Computed values

1. rhombohedral YInAl2O6 (space group R32): MACE-MPA-0 (machine-learned potential) (remark: doubtful: the cell and its end members may not have kept one structure) mixing enthalpy with respect to R-3c YAlO3 and R-3c InAlO3 12.31 meV/atom